single gas-phase pair of neutral Ge and Re atoms, head-on approach along the lowest potential curve found, at the stated c.m. energy; scalar-relativistic LDA (remark: not checked against measurements; lacks spin-orbit coupling, which matters here); turning-point distance for a collision energy of 1 eV: 1.747 angstrom; turning-point distance for a collision energy of 3 eV: 1.692 angstrom; turning-point distance for a collision energy of 10 eV: 1.564 angstrom; turning-point distance for a collision energy of 30 eV: 1.376 angstrom; turning-point distance for a collision energy of 100 eV: 1.120 angstrom
clean amorphous InGaZnO4 surface, reaction HfCl3* → HfCl2* + Cl* (further dissociation; following HfCl4 → HfCl3* + Cl*; the grafted Hf is bonded to three O of the surface), slab area 1.16 nm² per cell; r2SCAN+rVV10 (remark: one patch of a glass that a learned potential made); computed HOMO–LUMO gap of the thin slab before reaction (including surface states): 1.83 eV
one Ga atom on free-standing graphene with a trivacancy; rev-vdW-DF2 on r2SCAN+rVV10 geometries (remark: not checked against measurements; the path didn't fully converge; a trap on the path costs more to leave; leaving the opening costs more); penetration barrier through the sheet from the landing site: 0.28 eV
freestanding (101)-oriented HfO2 thin film 8 cation layers thick, cut from the ferroelectric orthorhombic Pca2_1 phase, polar c axis, +1.5% in-plane biaxial strain, 1 OH⁻ on the P+ face and 1 H⁺ on the P− face per 37 Å²; r2SCAN+rVV10 (remark: not checked against measurements); mean M–(μ_2-O) bond distance on the face with positive bound charge: 1.97 angstrom; average net atomic charge (Bader) of oxygen with 2 cation neighbors at the polarization's positive face: -1.23 e; mean M–(μ_3-O) bond distance on the face with positive bound charge: 2.11 angstrom; average net atomic charge (Bader) of oxygen with 3 cation neighbors at the polarization's positive face: -1.30 e; d_avg(OH–cation) for 1-coordinate OH at the positive polar surface: 1.93 angstrom; mean Bader charge of OH ligands bound to 1 cation on the face at the positive end of the polarization: -0.63 e
4H-SiC, Sn incorporated on the C sublattice (Sn_C), 4H, hexagonal C site, charge state +2; r2SCAN meta-GGA (remark: rough, as its electronic state depends on the k-points); Sn–Si distance (4th nearest Si atom): 2.42 angstrom; k_stretch(Sn–Si) for the 4th nearest Si: 8.2 eV/Å²
C1 W1 [P-6m2, hexagonal], free-standing (10-10) nanofilm (thickness 0.51 nm), 4-atomic-layer slab, asymmetrically terminated, topmost layer C; RPBE on rescaled r2SCAN geometries (remark: functionals differ widely on its moments); Fermi-level DOS per atom: 0.821 states/(eV atom)
amorphous Al2O3 with 7.2 OH per nm², reaction OH* + CF3COOH → O2CCF3* + H2O, 1.11 nm² cell, gas at 10 Pa; transition-state theory on HSE06-D3(BJ)//r2SCAN+rVV10 (remark: r2SCAN+rVV10 missed its lab check on sticking probabilities; no saddle was found; one patch of a glass that a learned potential made; the slab has a lower form; with estimated vibrations); base-10 logarithm of the per-site net rate in s⁻¹ at 150 °C, assuming no competing reactions: 2.7; base-10 logarithm of the per-site net rate in s⁻¹ at 250 °C, assuming no competing reactions: 2.6; base-10 logarithm of the per-site net rate in s⁻¹ at 350 °C, assuming no competing reactions: 2.4; base-10 logarithm of the per-site net rate in s⁻¹ at 450 °C, assuming no competing reactions: 2.3
gas-phase dissociative ionization e⁻ + SiF4(PMe3) → SiF4 + PMe3⁺ + 2 e⁻; r2SCAN-D4//ωB97X-D3(BJ) (remark: not checked against measurements); 0 K thermochemical threshold energy: 7.80 eV